Formula, System, Functional, Largest fluorine–sulfur–fluorine bond angle [°]
gaseous SF4Cl⁺, "singlet, cation of: chlorotetrafluorosulfur", ωB97X-D3(BJ), 177